DFT results

[r²SCAN] cubic Si (Fd3̄m, No. 227), substitutional Pt on the Si site at the 90° Shockley partial dislocation, Burgers vector 1/6⟨112⟩, line along ⟨110⟩, glide plane (111), core structure: glide set, with the double-period reconstruction, one defect per 15.4 Å of line (remark: not checked against measurements): (+1/0) transition level above the bulk valence band maximum for the defect in bulk material = 0.25 eV, (0/-1) transition level above the bulk valence band maximum for the defect in bulk material = 0.66 eV
[HSE06 on r2SCAN geometries] hexagonal CSi (P6₃mc, No. 186), nickel replacing silicon at the carbon-core 90° Shockley partial basal dislocation, 4H polytype, Burgers vector 1/3⟨1-100⟩, line along ⟨11-20⟩, glide plane (0001), core structure: glide set, with the double-period reconstruction, one defect per 12.3 Å of line (remark: not checked against measurements): (-1/-2) transition level above the bulk valence band maximum for the defect in bulk material = 2.28 eV
[HSE06 on r2SCAN geometries] cubic Ge (Fd3̄m, No. 227), Ge vacancy in the core of the 30° partial dislocation of Shockley type, Burgers vector 1/6⟨112⟩, line along ⟨110⟩, glide plane (111), core structure: glide set, with its core atoms paired along the line, one defect per 16.1 Å of line (remark: not checked against measurements; an electronic state is unsure): (-2/-3) transition level above the bulk valence band maximum for the defect in bulk material = 0.56 eV
[r²SCAN] cubic AsGa (F4̄3m, No. 216), Ga-site As at the Ga-core Frank partial dislocation of vacancy character, b = 1/3⟨111⟩, line direction ⟨110⟩, stacking fault on (111), lowest-energy core structure found, one defect per 16.0 Å of dislocation line (remark: not checked against measurements): Fermi level above the bulk VBM at which the defect at the core changes between charge states 0 and -2 = 0.54 eV, (+2/+1) transition level above the bulk valence band maximum for the defect in bulk material = 0.22 eV, (+1/0) transition level above the bulk valence band maximum for the defect in bulk material = 0.61 eV
[r²SCAN] hexagonal GaN (P6₃mc, No. 186), Sn substituting for Ga at a c-type threading screw dislocation (TSD), b = [0001], line direction [0001], lowest-energy core found, one defect every 10.4 Å along the line (remark: not checked against measurements): Fermi level above the bulk VBM at which the defect at the core changes between charge states +1 and -1 = 1.97 eV
[r²SCAN] cubic C (Fd3̄m, No. 227), substitutional O on the C site at the 90° Shockley partial dislocation, Burgers vector 1/6⟨112⟩, line along ⟨110⟩, glide plane (111), core structure: glide set, with the double-period reconstruction, one defect per 10.1 Å of line (remark: not checked against measurements): Fermi level above the bulk VBM at which the defect at the core changes between charge states +1 and 0 = 0.65 eV, Fermi level above the bulk VBM at which the defect at the core changes between charge states 0 and -1 = 2.57 eV, (+1/0) transition level above the bulk valence band maximum for the defect in bulk material = 1.48 eV, (0/-1) transition level above the bulk valence band maximum for the defect in bulk material = 3.55 eV
[r²SCAN] AlN (P63mc), N vacancy at the threading edge (a-type) dislocation, Burgers vector 1/3⟨11-20⟩, line along [0001], glide plane (1-100), core structure: 4 ring, one defect per 10.0 Å of line (remark: not checked against measurements): (+1/0) transition level above the bulk valence band maximum for the defect in bulk material = 3.60 eV, (0/-1) transition level above the bulk valence band maximum for the defect in bulk material = 4.27 eV, (-1/-2) transition level above the bulk valence band maximum for the defect in bulk material = 4.64 eV
[r²SCAN] cubic InP (F4̄3m, No. 216), substitutional In on the P site at the P core of the undissociated 60° dislocation, Burgers vector 1/2⟨110⟩, line along ⟨110⟩, glide plane (111), core structure: glide set, with a 5/7 ring and a single period, one defect per 16.7 Å of line (remark: not checked against measurements; includes the potential of a charged line, which depends on the cell): Fermi level above the bulk VBM at which the defect at the core changes between charge states +2 and +1 = 0.67 eV